Simulation summary

| crystal | space group | case | theory | remark | result |
|---|---|---|---|---|---|
| bixbyite indium(III) oxide | - | substitutional Sn impurity at the In site, In position of site symmetry S₆, defect charge +1, electron-phonon scattering not included | r2SCAN + T-matrix and Boltzmann transport | this method missed its lab check on dopants that give free carriers; the defect's scattering is probably a little low | threshold defect concentration (10% decrease in lattice thermal conductivity κ_lat, 300 K) 9e+20 cm⁻³ |
| ligand exchange between [WO₃(OH)]⁻ and C₆H₈O₇ yielding [WO₂(C₆H₆O₇)(OH)]⁻ and H₂O in aqueous solution | - | ligand, in any protonation state: citrate | LC-ωPBE-D3(BJ)/SMD//B3LYP-D4 with no outer waters | not checked against measurements, and ωB97M-V/SMD's mean absolute error on binding constants is 8.1 log units | decadic logarithm of K_eq at 25 °C 9.5 |
| dried a-SiO₂ with strained, exposed Si sites and 1.4 free OH/nm² | - | Si2H6 adsorbed, 1.45 nm² supercell | ωB97M-V//r2SCAN+rVV10 | not checked against measurements; a lower, reacted state exists; one patch of a glass that a learned potential made; the slab has a lower form | molecular adsorption energy (negative if bound) -0.58 eV |
| Si(100)-(2×1) surface with every surface dimer terminated by one Cl per atom | - | etch step (*Si)GeCl3 + Cl2(g) → *SiCl + GeCl4(g) (Cl2 breaking the last Ge-Si back bond; once the site has reacted with 2 Cl2; Ge in place of the reacting Si atom), 1.18 nm² surface cell | r2SCAN+rVV10 | includes the strain of a crowded layer | ZPVE correction to ΔE_rxn (separated products relative to separated reactants) 0.04 eV |
| a-Si₂N₂O | - | one Ne atom, at rest in the lowest-energy site of one cell, centered 2.73 Å from the nearest atom of the pristine glass, shortest contact Ne–N 2.76 Å | r2SCAN+rVV10 | a learned potential made the glass | harmonic wavenumber ν̃ of the highest-frequency guest mode in a rigid glass matrix 160 cm⁻¹; rigid-host harmonic frequency ω of guest mode 2 (in descending order of frequency) 100 cm⁻¹; harmonic vibrational frequency of the guest's 3rd highest mode with the glass atoms frozen 50 cm⁻¹ |
| decomposition of adsorbed MoO(OH)I₂ to adsorbed MoOI₂ and adsorbed OH on the Mo(111) surface | - | - | rev-vdW-DF2 | this method puts whole depositions too far uphill; a bond is so stretched that an adsorbate may be little more than its pieces | ΔE of reaction with adsorbates at infinite separation 0.11 eV |
| monoclinic hafnia | - | O monovacancy, O site (3 × Hf, 2.04–2.14 Å), q = +2 | r²SCAN | such values missed their lab check, which had only other elements; the frozen core may make Hf's shifts 10 to 20% too large | initial-state Hf 4f core-level binding energy shift relative to the pristine crystal, averaged over 2 atoms at 2.3 Å from the defect center (lower value of 2 inequivalent site types at that distance) 0.52 eV; Hf 4f BE shift vs. defect-free bulk in the initial-state approximation (single atom 2.3 Å from the defect centre, higher-valued of 2 environments at this distance) 0.60 eV; initial-state Hf 4f core-level binding energy shift relative to the pristine crystal for an atom 3.6 Å from the defect center 0.41 eV; initial-state Hf 4f core-level binding energy shift relative to the pristine crystal for an atom 4.2 Å from the defect center 0.59 eV |
| bare (110) face of tungsten | - | reaction HfCp(NMe2)3 → C11H22HfN3* + H* (by C-H scission; HfCp(NMe2)3 = (cyclopentadienyl)tris(dimethylamido)hafnium) at a full inhibitor layer of methanesulfonic acid (bound by MeSO3H → CH3SO3* + ½ H2; 6.1 per nm²), less one molecule per cell,, 1.48 nm² supercell | rev-vdW-DF2//r2SCAN+rVV10 | not checked against measurements; the inhibitors move aside, over an unknown barrier | ΔE_r for forming the adsorbed products from the non-interacting reactants 1.56 eV |
| Ag in place of one Al atom 4.0 Å below the Al-terminated Al3Ta(110) surface | - | - | rev-vdW-DF2 | this method missed its lab check on pure metals | ΔE_sub (Ag from Ag(s), Al to Al(s)) 1.26 eV |
| gaseous InH3(NMe3) | - | name: trihydrido(trimethylamine)indium | ωB97M-V without VV10//ωB97X-D3(BJ) | - | molecular dipole moment 4.46 D |
| amorphous mixed oxide of indium, gallium and zinc in the atomic proportions 1:2:1 | - | O atom (bonded to 1 In and 2 Ga at 1.91 to 2.05 Å), undefected host, quenched structure no. 1 | r2SCAN with semicore states | such values missed their lab check; a learned potential made the glass | oxygen-17 quadrupolar coupling C_Q 5.79 MHz |
| reaction YCl₂(NCO)(g) + e⁻ → YCl(NCO)(g) + Cl⁻(g) | - | - | PBE0-D3(BJ)//ωB97X-D3(BJ) | not checked against measurements | thermochemical onset at 0 K 1.71 eV |
| a free-standing (100) film of 6 cation layers cut from monoclinic (P21/c) ZrO2 | - | with 1 HF taken up on each face per 28 Å² cell | r2SCAN+rVV10 | not checked against measurements | separation of cation layers 1 and 2 (layer 1 outermost, mean of the two faces) 2.271 Å; separation of cation layers 2 and 3 (layer 1 outermost, mean of the two faces) 2.804 Å; separation of cation layers 3 and 4 (layer 1 outermost, mean of the two faces) 2.259 Å |
| gaseous RuCp(CO)2 | - | name: dicarbonyl(cyclopentadienyl)ruthenium | ωB97M-V without VV10//ωB97X-D3(BJ) | - | molecular dipole moment 2.90 D |
| BiPd | P6₃/mmc | crystal structure from r2SCAN | LAK | - | ⟨v_F⟩ 10.7 ×10⁵ m/s |
| CH₂NH adsorbed on the (110) facet of Mo₃Si with Si as the terminating layer | - | - | rev-vdW-DF2 | - | shortest interfacial C–Mo bond, adsorbate C to surface Mo 2.22 Å; shortest interfacial N–Si bond, adsorbate N to surface Si 1.81 Å; shortest interfacial N–Mo bond, adsorbate N to surface Mo 2.27 Å; d_C–H of the adsorbed species 1.09 Å; d_C–N of the adsorbed species 1.41 Å; d_N–H of the adsorbed species 1.03 Å |
| ZrO₂:Lu (Pca2₁, 12.5% cation-site substitution, 3.12% of O sites vacant for charge balance) | - | mechanically free, single Zr₂₈Lu₄O₆₂ SQS, monodomain, long axis as 1, polarization as 3, sign of P taken from the fluorite reference | r2SCAN+rVV10 | not checked against measurements | elastic tensor component C11 336 GPa; elastic tensor component C22 387 GPa; elastic tensor component C33 376 GPa; elastic tensor component C23 133 GPa; elastic tensor component C13 104 GPa; elastic tensor component C12 143 GPa |
| elementary step WCl₅* + SiH₃* → WCl₄* + SiH₃Cl* on Si-terminated tetragonal WSi₂(112) | - | - | rev-vdW-DF2 | this method missed its lab check; the saddle is mainly another motion than the bond's breaking; a reactant or product has no intact minimum; further bonds break past the saddle | activation barrier from reactants adsorbed at infinite separation 0.29 eV |
| ordered Hf₀.₅Zr₀.₅O₂ | Pc | substitutional W impurity at the Hf site, atomically ordered alloy, global-minimum geometry for each charge state q | r²SCAN | not checked against measurements | relaxation volume for q = +2, E_F at the VBM -3.8 Å³; V_rel (q = +2, E_F = CBM) 0.3 Å³; strain derivative of the defect formation energy, dE_f/dε, for biaxial tension in the (001) plane, q = +2, E_F at the VBM 46 meV/%; dE^f/dε under [100] uniaxial tension, charge state +2, E_F = E_V -43 meV/% |
| interstitial hydrogen near the interface of a pseudomorphic Si₀.₅Ge₀.₅ layer on Si(001) | - | z = 1.4 Å into Si₀.₅Ge₀.₅ from interface 1, at charge +1 1 Ge and 1 Si neighbours, at charge -1 1 Si neighbours | r²SCAN | one site in one model; its depth differs with its charge; the same calculation in HSE06 missed its lab check | spacing of the (q/q−1) and (q+1/q) charge transition levels, U_eff = ε(q/q−1) − ε(q+1/q), at q = 0 -0.35 eV |
| gaseous InMe3(NCMe) | - | name: (acetonitrile)trimethylindium | ωB97X-D3(BJ) | - | center–ligand internuclear distance R(In–C) 2.163 Å; In–N distance 2.473 Å; carbon–indium–carbon angle 119 °; C–In–N valence angle 95 ° |
| the aqueous oxidation of the Si-H bond of Si(GeH3)3-H (a cluster model of SiGe) by H2O2 | - | 3 further explicit waters, etchant at 1 mol/L, multistep oxidation | ωB97M-V/C-PCM//B3LYP-D4 | this method missed its lab check | Δ‡G at 25 °C (greatest increase from the reactants or any preceding local minimum) 150.1 kJ/mol; base-10 logarithm of the per-bond Eyring rate in s⁻¹ at 25 °C and an etchant concentration of 1 mol L⁻¹ -13.5 |
| ZrO₂:Al (Pca2₁, 6.25% cation-site substitution, 1.56% of O sites vacant for charge balance) | - | (111) film with ε_xx = ε_yy = 0% in the film plane, one quasirandom Zr₃₀Al₂O₆₃ supercell, monodomain, index 1 for the long axis, index 3 for the polarization direction relative to fluorite | GGA-PBEsol | not checked against measurements; functionals disagree widely | piezoelectric charge constant d33,f of a clamped film, perpendicular to the film plane -4.17 pm/V |
| bare (111) face of copper | - | tetraisopropoxohafnium adsorbed on a full inhibitor layer of butanethiol (bound by BuSH → C4H9S* + ½ H2; 6.1 per nm²), less one molecule per cell,, 1.48 nm² supercell | r2SCAN+rVV10 | - | shortest hafnium–hydrogen distance, from the molecule to an inhibitor 3.22 Å; z-position of the precursor Hf relative to the top heavy atom of the undisturbed layer 2.7 Å; Bader net charge of the adsorbate 0.01 e |
| InGaZnO₄ in a low-density amorphous state at 4.75 g/cm³ | - | O atom (bonded to 1 In and 2 Ga at 1.87 to 2.29 Å), undefected host, quenched structure no. 7 | LAK on r2SCAN geometries | such values missed their lab check; a learned potential made the glass | oxygen-17 quadrupolar coupling C_Q 4.98 MHz |
| amorphous mixed oxide of indium, gallium and zinc in the atomic proportions 3:1:2 | - | O atom (bonded to 2 In and 2 Ga; to 3 In and 1 Ga without the defect; 2.94 Å from the defect) at interstitial H (charge -1; as a hydroxyl; nearest metals Zn at 2.2 Å, In at 2.4 Å, In at 2.6 Å, In at 2.7 Å and Ga at 3.0 Å) | r²SCAN | not checked against measurements; a learned potential made the glass; metals trap two of the electrons, and in HSE06 such forms are almost never as stable as charge +1; without the cell's charged background, about 0.2 eV higher per unit of positive charge; with the core hole its sign may differ | initial-state oxygen 1s core-electron binding energy minus its mean value in the film without defects 0.07 eV; initial-state oxygen 1s core-electron binding energy minus that of the same atom without the defect -0.13 eV |
| rock-salt titanium mononitride | Fm3̄m | B in an interstitial position, lowest-energy state along the hop path | GGA-PBEsol | a rival form or path lies close; not checked against measurements | lowest eigenvalue of the elastic dipole tensor (positive for lattice expansion) 11.4 eV; second-largest principal component of the elastic dipole tensor (positive if the defect expands the lattice) 11.4 eV; largest principal value of the elastic dipole tensor (positive for lattice expansion) 24.6 eV |
| undoped tetragonal Hf₀.₇₅Zr₀.₂₅O₂ (P42/nmc) with charge-uncompensated vacancies on 3.12% of O sites | - | σ = 0, single SQS configuration, Hf₂₄Zr₈O₆₂ | r²SCAN | the same calculation in r2SCAN+rVV10 missed its lab check; functionals disagree widely | mean strain-clamped static permittivity, electronic plus ionic 98.7; smallest principal static relative permittivity, strain-clamped 17.9; intermediate principal value of the clamped static dielectric tensor 137.9; maximum principal static dielectric constant, strain-clamped 140.5 |
| Au | Fm-3m | - | PBEsol + Boltzmann transport | - | ρ_ph(295 K) 2.35 μΩ cm; ρ_ph(373 K) 2.99 μΩ cm; ρ_ph(673 K) 5.43 μΩ cm |
| H_i defect in amorphous Ga-Zn oxide, cation ratio Ga:Zn = 1:2 | - | H bound to a pair of Zn atoms at distances of 1.61 and 1.67 Å, q = -1, no O closer to H than the one at 2.40 Å | r²SCAN | a learned potential made the glass; this method's wavenumbers just missed their lab check | wavenumber of the stiffest harmonic H mode 1616 cm⁻¹; QTAIM charge of H -0.39 e |
| amorphous mixed oxide of indium, gallium and zinc in the atomic proportions 1:3:2 | - | Zn atom (bonded to 4 O; 3.55 Å from the defect) at an O vacancy holding one H (charge +1; as H on metal; the missing O was bonded to 2 In, 1 Ga and 1 Zn; nearest metals In at 2.1 Å, In at 2.2 Å, Ga at 2.2 Å, Zn at 2.6 Å and Zn at 3.6 Å) | HSE06 on r2SCAN geometries | such values missed their lab check; a learned potential made the glass | ⁶⁷Zn quadrupolar coupling constant C_Q 21.3 MHz |
| bare AlAs(110) surface | - | reaction AsH2C(CH3)3(g) → AsHC(CH3)3* + H* (dissociative adsorption; AsHC(CH3)3 goes to the Al atom and H to the As atom) at two bonded surface atoms (bare Al and bare As), 1.36 nm² surface cell | ωB97M-V//r2SCAN+rVV10 | not checked against measurements | adsorption energy of the reactant before it reacts (negative values mean binding) -1.21 eV; energy of reaction, from isolated reactants to product -0.86 eV |